Simulation summary

Q: What does rVV10 give for a chlorine-on-sulfur substitution (Cl_S) in rhombohedral Zr2PS2 [R-3m] (site fraction 1/14)?
A: The energy of substitution is -0.43 eV.

Task: estimate the SevenNet-0 (machine-learned potential) result for a copper-on-gold substitution (Cu_Au) in tetragonal BaCa2Au2 [I4/mmm] (site fraction 1/10).
Answer: energy of substitution 1.55 eV

Q: What does SevenNet-l3i5+D3(BJ) (machine-learned potential) give for a phosphorus-on-oxygen substitution (P_O) (site 1 of 3) in monoclinic NaH3N2C2O3 [P21/m] (site fraction 1/12)?
A: The energy of substitution is 3.32 eV.

Task: estimate the SevenNet-l3i5 (machine-learned potential) result for a bismuth-on-sulfur substitution (Bi_S) (next to 3 Pt) in a sheet of VPt3S2Se6 (site fraction 1/6).
Answer: energy of substitution 0.21 eV

Q: What does SOGGA11 give for B substituting for C (site 2 of 3) in Hf4Zr3C3N4 [Cm] (1 in 9) (remark: doubtful: it includes the strain energy of another functional's geometry)?
A: The energy of substitution is 1.45 eV.

Task: estimate the r2SCAN-L result for a magnesium-on-platinum substitution (Mg_Pt) in L12 Pt3Ag (site fraction 1/24) (remark: doubtful: it includes the strain energy of another functional's geometry).
Answer: energy of substitution -1.66 eV

Task: estimate the r2SCAN result for a titanium-on-hafnium substitution (Ti_Hf) in tetragonal Hf2Ga2Al [P4/mbm] (site fraction 1/16).
Answer: energy of substitution 0.27 eV

Q: What does r2SCAN give for an antimony-on-tellurium substitution (Sb_Te) (site 2 of 3) in triclinic Pb6SSe2Te3 [P1] (site fraction 1/6) (remark: doubtful: it includes the strain energy of another functional's geometry)?
A: The energy of substitution is 1.46 eV.

Q: What does r2SCAN give for Co substituting for Pd in TaPd2 [Immm] (1 in 18)?
A: The energy of substitution is 1.16 eV.

Q: What does LDA give for a lead-on-aluminum substitution (Pb_Al) in tetragonal TiCo2Al2 [I4/mmm] (site fraction 1/10) (remark: doubtful: it includes the strain energy of another functional's geometry)?
A: The energy of substitution is 2.23 eV.

Q: What does SG4 give for a tin-on-germanium substitution (Sn_Ge) in orthorhombic Rb2CdGe [Cmcm] (site fraction 1/8) (remark: doubtful: it includes the strain energy of another functional's geometry)?
A: The energy of substitution is -0.33 eV.

Q: What does PBEsol give for a germanium-on-lead substitution (Ge_Pb) (14-fold site) in monoclinic Li8Pb3 [C2/m] (site fraction 1/9)?
A: The energy of substitution is 0.06 eV.

Task: estimate the HSE06 result for a tantalum-on-titanium substitution (Ta_Ti) (site 2 of 3) in monoclinic Li2Ti6O13 [C2/m] (site fraction 1/12).
Answer: energy of substitution 1.28 eV

Q: What does HSE06 give for a nickel-on-silver substitution (Ni_Ag) (site 7 of 8) in trigonal AuAg8In3 [P3m1] (site fraction 1/32) (remark: doubtful)?
A: The energy of substitution is 0.78 eV.

Q: What does HSE06 give for a gallium-on-mercury substitution (Ga_Hg) (3-fold site) in triclinic Cs2Hg3Sn2S8 [P-1] (site fraction 1/6) (remark: doubtful: it includes the strain energy of another functional's geometry)?
A: The energy of substitution is -0.23 eV.

Q: What does rVV10 give for a rhodium-on-tantalum substitution (Rh_Ta) in 2H-TaS2 [P63/mmc] (site fraction 1/8)?
A: The energy of substitution is 1.58 eV.

Q: What does BEEF-vdW give for Ga substituting for Sb in Mg3Pd4Sb [R-3m] (1 in 4) (remark: doubtful: it includes the strain energy of another functional's geometry)?
A: The energy of substitution is -0.24 eV.

Q: What does MS-B86bl give for a hydrogen-on-fluorine substitution (H_F) (site 2 of 3) in triclinic SbAuF6 [P-1] (site fraction 1/24) (remark: doubtful: it includes the strain energy of another functional's geometry)?
A: The energy of substitution is 2.04 eV.

Task: estimate the PET-OMAD-S (machine-learned potential) result for a phosphorus-on-selenium substitution (P_Se) (next to 6 Pb) in monoclinic MgPb5SSe5 [P2/m] (site fraction 1/10).
Answer: energy of substitution 1.38 eV

Task: estimate the r2SCAN result for an yttrium-on-lanthanum substitution (Y_La) in orthorhombic CaLaFe2O6 [Pmn21] (site fraction 1/4).
Answer: energy of substitution 0.12 eV

Task: estimate the HSE06 result for a copper-on-cadmium substitution (Cu_Cd) in monoclinic Pb2CdSnSe4 [P2/m] (site fraction 1/4) (remark: doubtful: it includes the strain energy of another functional's geometry).
Answer: energy of substitution 0.85 eV

Q: What does PBEsol give for a chlorine-on-oxygen substitution (Cl_O) (site 3 of 4) in orthorhombic ordered Mg0.5Zn0.5O [Cmmm] (site fraction 1/12)?
A: The energy of substitution is 4.65 eV.

Q: What does HSE06 give for a hafnium-on-tantalum substitution (Hf_Ta) in tetragonal ordered Ta0.5Nb0.5Mo [P4/mmm] (site fraction 1/8)?
A: The energy of substitution is 0.75 eV.

Q: What does PET-OMAD-S (machine-learned potential) give for a niobium-on-titanium substitution (Nb_Ti) (site 1 of 5) in tetragonal Ti5Ta3N4 [P4mm] (site fraction 1/20) (remark: doubtful: the cell isn't fully relaxed)?
A: The energy of substitution is 0.26 eV.

Q: What does PBEsol give for Mn substituting for Fe in Cs4KLiFe2F12 [R-3m] (1 in 4)?
A: The energy of substitution is -0.94 eV.

Q: What does PET-OMat-S (machine-learned potential) give for a cadmium-on-calcium substitution (Cd_Ca) in cubic Ca6Ag16N [Im-3m] (site fraction 1/12)?
A: The energy of substitution is 1.18 eV.

Task: estimate the r2SCAN+rVV10 result for a carbon-on-nitrogen substitution (C_N) (site 2 of 8) in monoclinic Zn3In2Ge3N8 [Pm] (site fraction 1/16).
Answer: energy of substitution 2.22 eV

Task: estimate the PBEsol result for rubidium-site potassium in cesium rubidium osmium oxide CsRbOsO$_{4}$ [I$\bar{4}$, No. 82] (1-in-4 replacement).
Answer: energy of substitution -0.01 eV

Q: What does BEEF-vdW give for a platinum-on-rhodium substitution (Pt_Rh) in tetragonal TaRh2Zn [I4/mmm] (site fraction 1/16)?
A: The energy of substitution is -0.02 eV.

Q: What does PET-OMat-S (machine-learned potential) give for an yttrium-on-scandium substitution (Y_Sc) (12-fold site) in hexagonal Sc6ZnTe2 [P-62m] (site fraction 1/18)?
A: The energy of substitution is 0.24 eV.

Q: What does r2SCAN give for a silver-on-iridium substitution (Ag_Ir) in orthorhombic Ca2RuIrSn4 [Amm2] (site fraction 1/4)?
A: The energy of substitution is 1.09 eV.

Task: estimate the PET-MAD-S 1.6 (machine-learned potential) result for a gallium-on-boron substitution (Ga_B) (site 6 of 6) in monoclinic B6As5Sb [Pm] (site fraction 1/24).
Answer: energy of substitution 0.36 eV